First-principles data

| crystal | symmetry | system | method | surface energy [J/m2] |
|---|---|---|---|---|
| Co$_3$Zr$_7$ | P6$_3$mc | (21$\bar{3}$0) surface, NM calculation | r2SCAN | 1.84 |
| Ag$_2$HgSe$_4$Si | I$\bar{4}$2m | (103) surface | r2SCAN | 0.30 |
| L12 CuNi$_3$ | - | (100) surface | r2SCAN | 2.32 |
| AuPSn$_2$ | R$\bar{3}$m | (10$\bar{1}$7) surface | r2SCAN | 0.60 |
| Al$_4$As$_4$SeZn | R3m | (0001) surface | r2SCAN+rVV10 | 1.02 |
| AsPrTe | Pnma | (101) surface | r2SCAN | 0.68 |
| BMoTc$_2$ | Cmcm | (131) surface | r2SCAN | 3.33 |
| Gd$_2$Sn | P6$_3$/mmc | (11$\bar{2}$4) surface | r2SCAN | 1.02 |